Computed values

Formula & Space group & Case & Method & Result & expt. \\
\hline
Hf$_3$Pt$_2$Si$_3$ & Cmcm & - & SevenNet-0 (machine-learned potential) & lowest zone-center optical phonon frequency (negative if imaginary) 39.51 cm⁻¹ & - \\
CdSnO$_2$ & P4mm & - & HSE06@PBE & calculated band gap E$_g$ 1.01 eV & - \\
Cd$_2$ZnSeTe$_2$ & P3m1 & - & revPBE+D3(BJ) & directional harmonic mean hole mass ⟨1/m$_h$*⟩⁻¹ 0.220 mₑ; VRH shear modulus G 11.95 GPa; Young's modulus (Voigt–Reuss–Hill average) 33.17 GPa; C$_{11}$ 69.88 GPa; C$_{12}$ 40.26 GPa & - \\
trigonal K$_2$GeF$_6$ & - & -0.5% uniaxial strain parallel to [0001] & PBEsol & lowest zone-center optical phonon frequency (negative if imaginary) 80.80 cm⁻¹; mean electronic dielectric constant ε$_∞$ 2.107; mean long-wavelength refractive index 1.452; double refraction (n$_e$ − n$_o$) -0.014 & unstrained K2GeF6 (P-3m1): refractive index = 1.383 (at 589 nm, middle principal value) \\
hcp Al & P63/mmc & - & r²SCAN & lowest zone-center optical phonon frequency (negative if imaginary) 163.2 cm⁻¹ & - \\
Cd$_4$HfSnO$_8$ & P2/m & ε$_{biax}$ = +1% in the (010) plane & MACE-MPA-0 (machine-learned potential) & volume per atom 13.5 Å³ per atom & - \\
CaLa2BiO6 & R-3 & - & PBE & volume per atom 17.3 Å³ per atom & - \\
In$_2$Al$_2$As$_3$P & P1 & - & PBE & formation energy from the elements -0.36 eV atom⁻¹ & - \\